First-principles data

formula, symmetry, system, theory, remark, result
3C-silicon carbide, "F4̄3m, cubic", interstitial Au, r²SCAN with HSE06 band edges, "a lower state may be missing; spin-orbit coupling matters here, and is left out; less sure for a partly filled d or f shell; the guest may have taken a host atom's site", (+2/+1) charge transition level above the VBM 0.80 eV; (+2/+1) charge transition level below the CBM 1.43 eV
zinc-blende boron phosphide, "F4̄3m, cubic", Rh on the B site, r²SCAN with HSE06 band edges, less sure for a partly filled d or f shell; a charge may not be stable; not converged with the cell's size, (0/−1) charge transition level above the VBM 1.86 eV; (0/−1) charge transition level below the CBM 0.10 eV
an extra Mo atom in amorphous Na2Si2O5, -, mean over cells' lowest sites, PBEsol on r²SCAN geometries, not checked against measurements; a learned potential made the glass, (+3/+2) charge transition level above the VBM 1.59 eV; (+2/+1) charge transition level above the VBM 2.17 eV
Al2SbAs, P-4m2, "interstitial Ti, an ordered alloy", r²SCAN+rVV10 with HSE06 band edges, "a lower state may be missing; spin-orbit coupling matters here, and is left out; less sure for a partly filled d or f shell", (+2/+1) charge transition level above the VBM 0.46 eV; (+2/+1) charge transition level below the CBM 0.87 eV
excess Ti atom in non-crystalline HfSiO₄, -, "ensemble mean over amorphous models, lowest-energy site in each", r²SCAN+rVV10 on r²SCAN geometries, not checked against measurements; a learned potential made the glass, (+4/+3) charge transition level above the VBM 1.88 eV; (+3/+2) charge transition level above the VBM 2.57 eV; (+2/0) charge transition level above the VBM 3.54 eV
InAl3P4, P-43m, "interstitial Ti, an ordered alloy", r²SCAN with HSE06 band edges, a lower state may be missing; less sure for a partly filled d or f shell; a charge may not be stable; the host's gap may be too narrow, (+1/−1) charge transition level above the VBM 2.36 eV; (+1/−1) charge transition level below the CBM 0.05 eV
quartz (silica), "P3₂21, trigonal", "interstitial F adjacent to Hf on the Si site, total magnetization (μB): 0 for q = +1, 1 for q = 0, metastable minimum for q = +1", r²SCAN, the same atoms are lower as another defect; one charge would lose its carrier to a band; this method missed its lab check, (+1/0) charge transition level above the VBM -0.65 eV; (+1/0) charge transition level below the CBM 7.26 eV
baddeleyite-type hafnium oxide, -, "As on the O site, at the 4e position, surrounded by 3 hafnium and 1 oxygen atoms averaging 2.19 Å away", DD-RSH-CAM, this method missed its lab check, (−1/−3) charge transition level above the VBM 6.47 eV; (−1/−3) charge transition level below the CBM 0.37 eV
alpha-alumina, -, "N on the O site adjacent to Ge on the Al site, lowest-energy configuration for each charge state", r²SCAN, not checked against measurements, (+1/0) charge transition level above the VBM 1.26 eV; pressure derivative of the (+1/0) level position above the valence-band maximum -3 meV/GPa; ∂(E_CBM − ε(+1/0))/∂P 53 meV/GPa
cubic dysprosium oxide (Dy₂O₃), "Ia3̄, cubic", "Ba on the Dy site, Wyckoff 8a site, 6-fold coordinated by O, mean neighbour distance 2.28 Å", r²SCAN with HSE06 band edges + a polaron self-interaction correction, a charge may not be stable; the host's gap may be too narrow; the carriers probably lie mostly on the host's atoms; this method missed its lab check; 4f levels left out, (0/−1) charge transition level above the VBM 1.11 eV; (0/−1) charge transition level below the CBM 4.34 eV
cubic ordered Mg₀.₂₅Zn₀.₇₅Se, "P4̄3m, cubic", "Re on the Zn site, alloy with an ordered atomic arrangement", r²SCAN with HSE06 band edges, "spin-orbit coupling matters here, and is left out; less sure for a partly filled d or f shell; a charge may not be stable; an unsure finite-size correction; the host's gap may be too narrow", (+3/+2) charge transition level above the VBM 0.21 eV; (+3/+2) charge transition level below the CBM 2.43 eV
cubic ordered ZnSe₀.₂₅S₀.₇₅, "P4̄3m, cubic", "B on the Se site, alloy with an ordered atomic arrangement", DD-RSH-CAM, -, (+3/+1) charge transition level above the VBM 1.48 eV; (+3/+1) charge transition level below the CBM 2.22 eV; (+1/−1) charge transition level above the VBM 1.64 eV; (+1/−1) charge transition level below the CBM 2.07 eV; (−1/−2) charge transition level above the VBM 2.95 eV; (−1/−2) charge transition level below the CBM 0.75 eV
tetragonal lead titanate, "P4mm, tetragonal", Cd on the Ti site, r²SCAN with HSE06 band edges, the host's gap is unsure; the carriers probably lie mostly on the host's atoms, (0/−2) charge transition level above the VBM 0.30 eV; (0/−2) charge transition level below the CBM 2.75 eV
excess Sn atom in non-crystalline La₂O₃, -, "ensemble mean over amorphous models, lowest-energy site in each", HSE06 on r²SCAN geometries, not checked against measurements; a learned potential made the glass; this method may prefer other sites, (+4/+2) charge transition level above the VBM 2.08 eV; (+2/0) charge transition level above the VBM 3.67 eV
cubic ordered AlSb₀.₁₂₅As₀.₈₇₅, "F4̄3m, cubic", "interstitial Au, alloy with an ordered atomic arrangement", DD-RSH-CAM, "a lower state may be missing; spin-orbit coupling matters here, and is left out; less sure for a partly filled d or f shell; this method missed its lab check", (+1/−1) charge transition level above the VBM 1.39 eV; (+1/−1) charge transition level below the CBM 0.40 eV
interstitial Fe inside the layer in free-standing monolayer 1T-PtSe2, -, -, r²SCAN+rVV10, such values missed their lab check, (+1/0) charge transition level above the VBM 0.31 eV; (+1/0) charge transition level below the CBM 1.26 eV; (+1/0) charge transition level relative to the vacuum level -5.64 eV; (0/−1) charge transition level above the VBM 1.35 eV; (0/−1) charge transition level below the CBM 0.22 eV; (0/-1) charge transition level relative to the vacuum level -4.60 eV
cubic ordered AlSb₀.₇₅As₀.₂₅, "P4̄3m, cubic", "interstitial P, alloy with an ordered atomic arrangement", DD-RSH-CAM, "a lower state may be missing; the guest may have taken a host atom's site; spin-orbit coupling matters here, and is left out; a charge may not be stable; this method missed its lab check", (+3/+1) charge transition level above the VBM 0.26 eV; (+3/+1) charge transition level below the CBM 1.21 eV
β-Ga2O3, C2/m, "Be on Ga's site next to Sn on Ga's site, in its lowest form at each charge", r²SCAN, not checked against measurements, (+1/0) charge transition level above the VBM 0.04 eV; pressure derivative of the (+1/0) level position above the valence-band maximum -3 meV/GPa; ∂(E_CBM − ε(+1/0))/∂P 48 meV/GPa
hexagonal La2O3, P-3m1, "Ge on La's site, net spin 1 μB at charge 0 and 0 μB at charge -1, in a metastable form at charge 0", HSE06, one charge is never the lowest (negative U), (0/−1) charge transition level above the VBM 2.38 eV; (0/−1) charge transition level below the CBM 2.85 eV
triclinic ordered GeSe₀.₇₅S₀.₂₅, "P1̄, triclinic", "Si on the S site, alloy with an ordered atomic arrangement", r²SCAN+rVV10 with HSE06 band edges, a charge may not be stable, (+2/0) charge transition level above the VBM 0.20 eV; (+2/0) charge transition level below the CBM 1.25 eV
MgZn7Se8, F-43m, "interstitial N, an ordered alloy", DD-RSH-CAM, a lower state may be missing; this method missed its lab check, (+1/0) charge transition level above the VBM 0.93 eV; (+1/0) charge transition level below the CBM 2.27 eV; (0/−1) charge transition level above the VBM 2.15 eV; (0/−1) charge transition level below the CBM 1.05 eV
gallium nitride (GaN), -, "Mn on the Ga site adjacent to F on the N site, lowest-energy configuration for each charge state", HSE06, not checked against measurements, (+1/−1) charge transition level above the VBM 3.03 eV; pressure derivative of the (+1/-1) level position above the valence-band maximum 0 meV/GPa; ∂(E_CBM − ε(+1/-1))/∂P 38 meV/GPa
excess V atom in non-crystalline Si₃N₄, -, "ensemble mean over amorphous models, lowest-energy site in each", DD-PBE0 on r²SCAN geometries, not checked against measurements; a learned potential made the glass; the guest binds to a flaw of the glass in some cells; charge or spin leaves the guest in some cells; inside a band, (+4/+3) charge transition level above the VBM -0.18 eV
monoclinic ZrO2, P21/c, "Ta on Zr's site next to Y on Zr's site, in its lowest form at each charge", DD-r²SCAN, not checked against measurements, (+1/0) charge transition level above the VBM 0.77 eV; pressure derivative of the (+1/0) level position above the valence-band maximum 1 meV/GPa; ∂(E_CBM − ε(+1/0))/∂P 1 meV/GPa